Computed values

At the LDA (VWN) level, YbSn3 (Pm-3m) (remark: doubtful) shows a near-Fermi-level density of states (DOS, window half-width ≈ 0.2 eV) of 0.364 states/eV per atom and a Fermi velocity averaged over the Fermi surface of 5.562 10⁵ m/s.
At the DFT (PBEsol) level, the (110) surface plane of ScHfIr2 (P4/mmm) (thickness t = 8.8 Å) (remark: doubtful) shows a near-Fermi-level density of states (DOS, window half-width ≈ 0.2 eV) of 0.602 states/eV per atom.
According to DFT (LDA), the (100) surface plane of MnGaGe (I4/mmm) (thickness t = 7.8 Å) has a near-Fermi-level density of states (DOS, window half-width ≈ 0.2 eV) of 0.613 states/eV per atom and a largest single-site spin moment (m_max) of 3.861 μ_B.
According to HSE12s, the (110) surface plane of ScAuAg (P4/mmm) (thickness t = 9.9 Å) has a near-Fermi-level density of states (DOS, window half-width ≈ 0.2 eV) of 0.501 states/eV per atom.
According to DFT (PBEsol), the (110) surface plane of Ag5Ga4 (I4/mmm) (thickness t = 14.0 Å) (remark: doubtful) has a near-Fermi-level density of states (DOS, window half-width ≈ 0.2 eV) of 0.302 states/eV per atom.
At the hybrid DFT (HSE06) level, rock-salt americium monophosphide (remark: doubtful: the run may have ended in a false, metastable or unconverged electronic or spin state) shows a near-Fermi-level density of states (DOS, window half-width ≈ 0.2 eV) of 0.752 states/eV per atom and a spin polarisation in the vicinity of the Fermi level of 96.95 %.
According to DFT (PBEsol), the (101) surface of Nb8Au (I4/mmm) (12.7 Å film) has a near-Fermi-level density of states (DOS, window half-width ≈ 0.2 eV) of 1.039 states/eV per atom.
At the DFT (PBEsol) level, the (110) surface of Hf5NbFe4 (P4/mmm) (6.6 Å film) shows a near-Fermi-level density of states (DOS, window half-width ≈ 0.2 eV) of 1.058 states/eV per atom, a spin polarisation in the vicinity of the Fermi level of -32.64 % and a largest single-site spin moment (m_max) of 0.968 μ_B.
At the DFT (PBEsol) level, the (001) surface plane of FeCu8 (I4/mmm) (thickness t = 7.1 Å) (remark: not the ground state) shows a near-Fermi-level density of states (DOS, window half-width ≈ 0.2 eV) of 0.756 states/eV per atom, a spin polarisation in the vicinity of the Fermi level of -52.53 % and a largest single-site spin moment (m_max) of 3.011 μ_B.
At the DFT (r2SCAN) level, the (101) surface plane of Nb5WMn4 (P4/mmm) (thickness t = 12.0 Å) shows a near-Fermi-level density of states (DOS, window half-width ≈ 0.2 eV) of 0.586 states/eV per atom, a spin polarisation in the vicinity of the Fermi level of 3.05 % and a largest single-site spin moment (m_max) of 4.142 μ_B.
According to TASK, the (110) surface plane of Sr2MgAu (P4/mmm) (thickness t = 13.4 Å) (remark: doubtful) has a near-Fermi-level density of states (DOS, window half-width ≈ 0.2 eV) of 0.872 states/eV per atom.
According to hybrid DFT (HSE06), the (10-10) surface plane of Sc2Pd4ZnIn (R-3m) (thickness t = 3.9 Å) has a near-Fermi-level density of states (DOS, window half-width ≈ 0.2 eV) of 0.443 states/eV per atom.
According to DFT (PBEsol), Ta3V3Rh2 (R32) has a near-Fermi-level density of states (DOS, window half-width ≈ 0.2 eV) of 0.749 states/eV per atom, a Hill shear modulus of 110.2 GPa, a Young's modulus (Voigt–Reuss–Hill average) of 286.1 GPa, an elastic stiffness coefficient c11 of 376.7 GPa, an elastic stiffness coefficient c12 of 156.6 GPa and an elastic stiffness coefficient c13 of 177.6 GPa.
According to DFT (PBEsol), a slab cut parallel to the (100) plane of TaV5C4 (thickness ≈ 12 Å, indices referred to the ordered cell) has a near-Fermi-level density of states (DOS, window half-width ≈ 0.2 eV) of 0.842 states/eV per atom.
According to DFT (r2SCAN), Ta5Nb4Pt (P4/mmm) has a near-Fermi-level density of states (DOS, window half-width ≈ 0.2 eV) of 1.041 states/eV per atom.
At the DFT (PBEsol) level, the (11-20) surface of Pt2AuCu (P63/mmc) (4.1 Å film) (remark: doubtful) shows a near-Fermi-level density of states (DOS, window half-width ≈ 0.2 eV) of 1.218 states/eV per atom.
According to BEEF-vdW, the (101) surface of PtCuGa4 (P4/mmm) (13.5 Å film) has a near-Fermi-level density of states (DOS, window half-width ≈ 0.2 eV) of 0.388 states/eV per atom.
At the vdW-DF3-opt1 level, the (100) surface plane of TiRh5 (Cmmm) (thickness t = 3.8 Å) shows a near-Fermi-level density of states (DOS, window half-width ≈ 0.2 eV) of 1.797 states/eV per atom.
At the DFT (LDA) level, TiFeIrGa (F-43m) shows a near-Fermi-level density of states (DOS, window half-width ≈ 0.2 eV) of 0.188 states/eV per atom and a Fermi velocity averaged over the Fermi surface of 2.176 10⁵ m/s.
According to hybrid DFT (HSE06), the (110) surface of Sc3Zn2In (P4/mmm) (11.7 Å film) has a near-Fermi-level density of states (DOS, window half-width ≈ 0.2 eV) of 0.630 states/eV per atom.
At the DFT (r2SCAN) level, NiAs-type titanium(II) selenide shows a near-Fermi-level density of states (DOS, window half-width ≈ 0.2 eV) of 0.648 states/eV per atom and a Fermi velocity averaged over the Fermi surface of 2.482 10⁵ m/s.
At the r²SCAN+SOC level, Mg6AuBi2 (P-62m) shows a near-Fermi-level density of states (DOS, window half-width ≈ 0.2 eV) of 0.165 states/eV per atom.
At the HSEsol level, the (100) surface plane of V5Al3 (I-4m2) (thickness t = 9.2 Å) shows a near-Fermi-level density of states (DOS, window half-width ≈ 0.2 eV) of 0.503 states/eV per atom.
According to DFT (r2SCAN), the (110) surface of CoNiSi (Pnma) (4.4 Å film) has a near-Fermi-level density of states (DOS, window half-width ≈ 0.2 eV) of 0.628 states/eV per atom, a spin polarisation in the vicinity of the Fermi level of -31.28 % and a largest single-site spin moment (m_max) of 1.616 μ_B.